monoclinic Sr2TiO4 (space group No. 14), absolute temperature 300 K by r2SCAN → frequency below which heat is carried (50%) 52 cm-1, frequency below which heat is carried (90%) 213 cm-1
wurtzite-stannite Cu2ZnSiSe4, absolute temperature 600 K by r2SCAN → frequency below which heat is carried (50%) 31 cm-1, frequency below which heat is carried (90%) 61 cm-1
half-Heusler LuPtSb (space group No. 216), absolute temperature 600 K by r2SCAN → frequency below which heat is carried (50%) 54 cm-1, frequency below which heat is carried (90%) 125 cm-1
scheelite-type ZrSiO4, absolute temperature 300 K by r2SCAN → frequency below which heat is carried (50%) 102 cm-1, frequency below which heat is carried (90%) 313 cm-1
ZnNi2O4 (space group I41/a), at 300 K by r2SCAN+U → frequency below which heat is carried (50%) 78 cm-1, frequency below which heat is carried (90%) 209 cm-1
hexagonal Ba3Fe2TeO9 (space group No. 186), absolute temperature 300 K by r2SCAN+U → frequency below which heat is carried (50%) 56 cm-1, frequency below which heat is carried (90%) 185 cm-1
RuSbO4 (space group P21/c), at 600 K by r2SCAN → frequency below which heat is carried (50%) 101 cm-1, frequency below which heat is carried (90%) 228 cm-1
monoclinic Li2In2SiS6 (space group No. 9), absolute temperature 600 K by r2SCAN → frequency below which heat is carried (50%) 31 cm-1, frequency below which heat is carried (90%) 67 cm-1